Relaxed structures from a DFT study of C on Hf's site near the interface of monoclinic HfO2(001) on amorphous SiO2

They can include metastable forms and reference structures, such as a clean host or a free molecule. Learned potentials proposed many of the starting structures, and made any amorphous part.

A periodic cell (CHf99O356Si78, charge -1, net moment 1 μB), relaxed in HSE06:
534
Lattice="11.5873 11.5557 0 -11.3424 11.5557 0 0 0 26.6217" pbc="T T T"
O -0.95 1.836 0.114
O 0.529 4.056 0.108
O 1.092 6.681 0.106
O 2.921 8.716 0.122
O 7.93 8.839 0.099
O -3.541 8.864 0.122
O -7.994 11.313 0.089
O 3.471 11.347 0.081
O -0.833 13.39 0.112
O 0.682 15.639 0.065
O 2.988 20.204 0.095
O 1.301 18.302 0.223
O -5.109 15.666 0.255
O 6.311 15.718 0.322
O -1.814 5.295 0.549
C 4.271 6.018 0.478
O 0.597 9.249 0.522
O -8.554 13.84 0.501
O 2.931 13.877 0.517
O -1.659 16.869 0.488
O 0.7 20.875 0.536
O -3.881 11.823 0.613
Hf 5.618 11.306 0.74
Hf -5.757 11.37 0.652
O 7.539 11.738 0.727
O 5.185 6.78 0.817
O -6.012 7.043 0.757
Hf 3.669 18.345 0.95
Hf -1.418 9.011 0.967
Hf -1.385 20.566 0.969
O 3.827 5.056 1.213
Hf 0.927 13.782 1.227
Hf -3.546 16.133 1.23
Hf 0.791 2.237 1.254
Hf -3.678 4.491 1.266
Hf -6.518 14.712 1.337
Hf 9.22 12.33 1.409
Hf -2.218 12.371 1.41
Hf 4.876 14.749 1.387
Hf 2.425 10.045 1.538
Hf 0.22 5.632 1.584
Hf 6.842 7.794 1.639
Hf -9.063 10.103 1.56
Hf 0.262 17.146 1.593
Hf -4.63 7.995 1.681
O 5.79 9.549 1.782
O -10.15 11.868 1.785
O 1.33 11.882 1.778
O 8.436 14.23 1.816
O -3.019 14.271 1.823
O 3.762 16.47 1.768
O -5.619 9.735 1.885
O -0.802 7.354 2.022
O -0.73 18.912 2.012
O -5.88 12.999 2.341
O -1.359 10.716 2.403
O 10.111 10.664 2.407
O 5.639 13.053 2.393
O -3.716 6.182 2.469
O 1.046 15.337 2.55
O 0.946 3.763 2.581
O -8.178 8.373 2.57
O -3.564 17.646 2.625
O 3.203 8.532 2.739
O 8.548 8.621 2.687
O -2.832 8.667 2.726
O 3.993 11.025 2.674
O -0.518 13.318 2.738
O -0.645 1.746 2.752
O -7.618 10.99 2.792
O -5.076 15.572 2.793
O 6.45 15.596 2.839
O 1.814 17.835 2.822
O 1.677 6.209 2.922
O -7.78 14.541 3.119
O -1.134 5.112 3.233
O 3.675 14.409 3.226
O -0.995 16.676 3.239
O 1.144 9.735 3.253
O -3.214 12.128 3.282
O 8.304 12.128 3.323
O 1.381 21.306 3.29
O 5.875 7.512 3.461
O -5.578 7.596 3.495
Hf 0.347 11.548 3.63
Hf -1.95 6.966 3.708
Hf 4.838 9.294 3.676
Hf -6.63 9.374 3.743
Hf -11.135 11.56 3.658
Hf 7.259 13.842 3.684
Hf -4.168 13.875 3.667
Hf 2.761 16.172 3.686
Hf -1.852 18.516 3.724
Hf 2.529 4.625 3.845
Hf 4.114 12.596 4.009
Hf -7.38 12.684 3.979
Hf 1.792 7.96 4.122
Hf -2.79 10.31 4.087
Hf 8.656 10.281 4.084
Hf 1.899 19.491 4.134
Hf -0.639 3.365 4.154
Hf -5.141 5.705 4.173
Hf -0.465 14.906 4.155
Hf -5.039 17.215 4.211
O 6.663 10.039 4.425
O 2.079 12.33 4.404
O -9.409 12.405 4.385
O -2.615 3.056 4.515
O 4.297 5.368 4.488
O -4.808 10.042 4.451
O -2.476 14.608 4.518
O 4.452 16.955 4.487
O -0.24 7.552 4.589
O -0.105 19.119 4.57
O 10.547 10.551 5.048
O -5.503 12.904 5.006
O 5.991 12.86 5.044
O 1.273 3.648 5.148
O -3.246 5.937 5.126
O -0.929 10.567 5.054
O 1.443 15.199 5.104
O 3.67 8.208 5.214
O -7.813 8.265 5.161
O -3.112 17.49 5.182
O -0.308 1.463 5.35
O -7.09 10.75 5.342
O 4.368 10.7 5.308
O -0.175 13.031 5.338
O -2.511 8.396 5.381
O -4.724 15.337 5.386
O 6.722 15.333 5.393
O 2.197 17.642 5.418
O -2.385 19.942 5.362
O 2.061 6.059 5.481
O -7.764 13.68 5.843
O 1.371 8.995 5.91
O -3.189 11.325 5.914
O 8.281 11.271 5.929
O 3.728 13.601 5.899
O 1.493 20.534 5.926
O -0.977 4.388 5.976
O -0.831 15.939 5.966
O -5.502 6.602 6.057
O 5.958 6.582 6.069
Hf 1.589 1.742 6.288
Hf -2.992 4.064 6.35
Hf -0.604 8.63 6.331
Hf -5.181 10.976 6.275
Hf 6.275 10.953 6.261
Hf 1.732 13.287 6.269
Hf -0.482 20.18 6.334
Hf 3.931 6.372 6.395
Hf -2.845 15.623 6.353
Hf 4.061 17.916 6.373
Hf -8.346 9.665 6.736
Hf 3.122 9.65 6.734
Hf -1.432 11.98 6.7
Hf 10.018 11.969 6.704
Hf -6.028 14.318 6.703
Hf 5.441 14.302 6.713
Hf 0.748 5.077 6.831
Hf -3.758 7.36 6.788
Hf 0.907 16.623 6.783
Hf -3.635 18.9 6.798
O 2.148 11.446 7.043
O -9.316 11.46 7.036
O -4.751 9.137 7.098
O 6.706 9.115 7.092
O -2.361 13.798 7.138
O 9.084 13.788 7.128
O 4.491 16.09 7.142
O 4.374 4.536 7.161
O -0.025 18.414 7.236
O -0.148 6.874 7.265
O -0.586 10.287 7.646
O -5.139 12.619 7.644
O -0.46 21.836 7.645
O 1.64 3.356 7.731
O 6.332 12.599 7.655
O 1.779 14.911 7.712
O -2.894 5.663 7.781
O -7.461 7.967 7.766
O 4.001 7.957 7.798
O -2.762 17.209 7.801
O -6.678 10.527 7.928
O 4.788 10.519 7.918
O 0.233 12.844 7.948
O 0.104 1.29 7.955
O -2.115 8.201 8.041
O -4.32 15.185 7.993
O 7.147 15.184 7.998
O 2.578 17.477 8.039
O -1.985 19.751 8.029
O 2.451 5.914 8.072
O 2.007 9.296 8.505
O -2.521 11.64 8.509
O 8.956 11.64 8.522
O -7.086 13.973 8.514
O 4.408 13.987 8.54
O 2.139 20.867 8.504
O -0.32 4.715 8.648
O -0.177 16.266 8.624
O -4.798 7.043 8.684
O 6.67 7.036 8.689
Hf -5.793 8.813 8.932
Hf 5.671 8.807 8.933
Hf -10.375 11.116 8.87
Hf 1.095 11.11 8.865
Hf -3.428 13.431 8.892
Hf 8.034 13.426 8.896
Hf 3.327 4.206 8.978
Hf 3.448 15.763 8.964
Hf -1.24 6.529 9.082
Hf -1.105 18.067 9.063
Hf 4.832 12.15 9.274
Hf -6.64 12.155 9.276
Hf 0.159 2.891 9.382
Hf -4.364 5.211 9.433
Hf -2.084 9.844 9.35
Hf 9.382 9.832 9.352
Hf 0.287 14.446 9.364
Hf -4.237 16.762 9.44
Hf 2.618 19.116 9.443
Hf 2.491 7.559 9.461
O -4.071 9.543 9.727
O 7.396 9.54 9.724
O -8.635 11.813 9.67
O 2.836 11.808 9.665
O -1.829 2.441 9.875
O 0.527 7.105 9.94
O -1.702 13.993 9.869
O -6.244 16.443 9.87
O 5.22 16.452 9.86
O 0.656 18.667 9.918
O -0.208 10.136 10.203
O -4.758 12.404 10.245
O -0.083 21.693 10.2
O 2.02 3.18 10.318
O 6.713 12.398 10.251
O 2.146 14.734 10.302
O -2.508 5.387 10.414
O -7.04 7.741 10.389
O 4.428 7.739 10.403
O -2.377 16.94 10.414
O -6.325 10.231 10.51
O 5.141 10.229 10.508
O 0.594 12.548 10.547
O -3.999 14.847 10.53
O 7.46 14.85 10.531
O 0.468 0.995 10.551
O 2.957 17.156 10.629
O 2.836 5.598 10.651
O -1.772 7.918 10.738
O -1.644 19.472 10.727
O 2.11 8.84 11.114
O 8.971 10.949 11.137
O -2.495 10.962 11.133
O -7.024 13.186 11.061
O 4.445 13.174 11.062
O 2.235 20.396 11.103
O -0.212 3.865 11.268
O -0.086 15.421 11.251
O -4.753 6.124 11.52
Hf -9.018 12.767 11.525
Hf 2.45 12.762 11.517
O -4.625 17.674 11.522
Hf -2.249 3.63 11.588
Hf 4.711 5.927 11.628
Hf -4.4 10.459 11.596
Hf 7.065 10.455 11.597
Hf -2.119 15.181 11.583
Hf 4.832 17.481 11.618
Hf 0.115 8.255 11.716
Hf 0.243 19.808 11.702
Hf -0.708 11.536 11.826
Hf 10.755 11.534 11.827
Hf -5.211 13.759 11.786
Hf 6.253 13.755 11.787
Hf -7.611 9.466 11.893
Hf 3.856 9.467 11.896
Hf 1.555 4.591 12.037
Hf 1.682 16.142 12.016
O -8.437 11.143 12.348
O 3.024 11.141 12.35
Hf -3.056 7.031 12.381
O -3.936 8.762 12.373
O 7.529 8.755 12.371
Hf -2.926 18.582 12.378
O -6.331 15.412 12.49
O 5.133 15.41 12.487
O 1.461 6.878 12.583
O 1.587 18.429 12.564
O -0.456 9.843 12.714
O -0.324 21.394 12.706
O -1.71 13.204 12.801
O 9.757 13.2 12.801
O 2.665 14.442 12.839
O 2.543 2.89 12.856
O -4.144 12.231 12.875
O 7.325 12.226 12.875
O -7.462 7.71 12.997
O 4.007 7.713 13.004
O -3.731 14.629 13.039
O 7.736 14.625 13.039
O -2.115 4.94 13.098
O -6.005 10.505 13.082
O 5.457 10.505 13.085
O -1.987 16.492 13.09
O -0.986 7.071 13.181
O -10.655 12.2 13.153
O 0.802 12.203 13.159
O -0.854 18.622 13.167
O 3.289 5.393 13.274
O 3.412 16.942 13.261
Si -7.341 14.663 13.542
Si 4.118 14.66 13.535
Si 2.719 6.884 13.59
O -6.567 13.153 13.603
O 4.9 13.154 13.596
Si -3.101 13.262 13.642
Si 8.367 13.258 13.642
O 0.606 16.332 13.642
Si 2.839 18.432 13.58
O 0.474 4.783 13.661
Si -0.878 5.583 13.941
Si -0.745 17.134 13.924
Si -6.313 11.604 14.229
Si 5.15 11.608 14.229
O 1.598 9.817 14.27
O 1.72 21.358 14.262
O -3.414 6.927 14.361
O -3.266 18.479 14.365
Si -10.649 11.259 14.456
Si 0.812 11.271 14.469
O 2.314 7.404 15.07
O -7.544 11.04 15.067
O -0.684 10.999 15.084
O 10.779 10.997 15.059
O 3.919 11.057 15.075
O -7.423 15.093 15.052
O 4.009 15.066 15.051
O 2.422 18.941 15.061
O -3.158 13.238 15.266
O 8.312 13.238 15.266
O -5.215 11.801 15.387
O 6.252 11.808 15.38
O -1.049 5.392 15.545
Si 1.618 8.793 15.536
O -0.911 16.936 15.524
Si 1.732 20.333 15.529
O -2.497 9.078 15.587
O 8.96 9.089 15.586
O -9.839 11.936 15.709
O 1.625 11.957 15.716
Si -3.266 7.646 15.774
Si -3.115 19.193 15.781
O 0.075 8.624 15.956
Si -1.107 9.745 16.029
O 0.188 20.179 15.953
Si -0.988 21.308 16.015
Si -4.458 12.933 16.236
Si 7.004 12.943 16.228
Si -8.573 11.102 16.289
Si 2.891 11.126 16.3
O 6.773 7.827 16.437
O -4.724 7.879 16.411
O 6.111 14.295 16.436
O -5.356 14.279 16.463
Si -6.745 15.128 16.5
Si 4.716 15.135 16.485
O -9.011 9.574 16.67
O 2.451 9.598 16.68
O 4.771 5.139 16.831
O 4.874 16.712 16.774
O -2.507 6.834 16.983
O -2.313 18.408 16.982
Si -1.249 5.833 17.082
Si -1.075 17.378 17.062
O -1.212 10.274 17.535
O 10.258 10.308 17.512
O -7.851 14.5 17.484
O 3.643 14.519 17.511
O 0.067 6.601 17.62
O 4.545 7.714 17.608
O -7.948 11.854 17.559
O 3.522 11.877 17.569
O 0.273 18.105 17.583
O -6.9 7.699 17.679
O -4.125 12.315 17.69
O 7.323 12.33 17.688
Si -5.391 8.309 17.799
Si 6.051 8.318 17.774
O 6.299 9.903 17.847
Si 4.143 6.17 17.916
O -5.158 9.894 17.913
Si 4.316 17.693 17.941
O 2.555 6.027 18.041
O -1.457 4.645 18.21
O -1.303 16.183 18.175
O 2.739 17.538 18.154
Si -8.296 13.226 18.35
Si 3.198 13.245 18.379
O 1.474 1.68 18.679
Si -4.423 11.081 18.727
Si 7.023 11.075 18.697
O 1.628 13.266 18.721
Si 1.165 6.377 18.77
Si 1.314 17.909 18.793
Si -1.388 10.565 19.098
Si 10.057 10.569 19.075
O -4.806 7.669 19.181
O 6.57 7.721 19.203
O 4.833 5.735 19.308
O 8.456 10.666 19.348
O 5.108 17.191 19.252
O -2.988 10.684 19.383
O -0.59 11.916 19.452
O 10.84 11.919 19.463
Si -0.755 4.363 19.676
O 0.658 5.157 19.699
O 1.328 7.701 19.659
O -7.395 13.278 19.668
O 4.113 13.285 19.69
Si -0.644 15.905 19.661
O 0.755 16.718 19.73
O 1.437 19.255 19.656
Si 0.372 1.451 19.847
O -5.494 11.424 19.884
O 5.951 11.381 19.86
Si 0.514 13.008 19.871
O -0.603 20.929 19.932
O -0.449 2.82 19.993
O -0.709 9.379 19.972
O -0.327 14.371 20.012
Si -5.319 6.41 20.054
Si 6.046 6.465 20.071
O -4.078 5.435 20.325
O -4.071 17.003 20.267
Si 0.74 8.904 20.538
O -9.652 10.114 20.456
O 1.832 10.11 20.473
Si 0.841 20.465 20.513
Si 4.953 12.34 20.685
Si -6.537 12.362 20.671
O -1.622 16.411 20.844
O -1.663 4.859 20.92
O -10.157 12.548 21.192
O 1.312 12.535 21.219
O -6.005 6.808 21.474
O 5.42 6.857 21.524
O -7.663 11.548 21.54
O 3.815 11.543 21.55
O -5.561 13.343 21.485
O 5.975 13.265 21.508
Si -3.077 16.606 21.476
Si -3.127 5 21.556
Si -9.266 11.23 21.58
Si 2.214 11.22 21.605
O 5.374 15.741 22
O 0.594 8.458 22.088
O 7.894 15.131 22.143
O -3.662 15.214 22.123
O -6.211 15.8 22.056
O 0.664 20.043 22.068
Si 6.393 14.54 22.382
Si -5.15 14.609 22.367
O -3.072 17.837 22.547
Si 5.037 5.756 22.642
Si 5.168 17.246 22.571
O -3.158 6.174 22.689
O -9.736 10.608 23.018
O 1.763 10.584 23.041
O 3.677 17.359 23.116
O 3.6 5.95 23.319
Si 0.867 20.904 23.422
Si 0.815 9.295 23.462
O -5.453 5.848 23.851
O -5.301 14.037 23.881
O 6.222 14.002 23.905
O -5.262 17.403 23.863
Si -3.876 18.209 23.921
O -0.563 21.413 23.945
Si -4.048 6.592 23.997
O -0.621 9.792 23.989
O 7.149 8.195 24.239
O -4.307 8.157 24.254
O -1.168 12.238 24.333
O 10.257 12.295 24.345
O -0.089 2.986 24.439
O -0.14 14.558 24.436
O 1.902 16.108 24.371
O 1.766 4.816 24.548
O -3.132 10.39 24.489
O 8.284 10.443 24.498
O 1.414 8.368 24.627
O -7.815 12.991 24.592
O 3.68 13.014 24.591
Si 3.379 16.692 24.574
O 1.446 19.985 24.612
Si 3.293 5.187 24.71
O -0.767 5.46 24.776
Si -1.607 10.747 24.813
Si 9.807 10.8 24.807
O -0.493 17.111 24.761
Si -6.525 13.958 24.903
Si 4.981 13.973 24.924
O 4.355 15.453 24.947
O -7.17 15.434 25.006
Si 0.358 4.38 25.138
Si 0.504 15.898 25.078
O -3.052 17.559 25.135
Si -0.336 1.618 25.224
Si -0.236 13.174 25.216
O -3.314 5.982 25.305
Si -4.154 9.409 25.288
Si 7.281 9.438 25.302
O -5.495 10.204 25.668
O 5.943 10.214 25.699
O -10.204 12.567 25.671
O 1.277 12.674 25.677
Si -1.582 17.789 25.74
O 3.555 17.754 25.717
Si -1.781 6.196 25.799
O 3.729 6.209 25.917
O -1.403 7.72 26.009
Si -8.582 12.631 25.986
Si 2.917 12.674 25.984
O -1.163 19.303 25.992
Si 1.504 8.17 26.25
Si 1.481 19.785 26.212
O -1.466 10.763 26.428
O 9.965 10.776 26.423
O -6.098 13.351 26.353
O 5.364 13.376 26.392
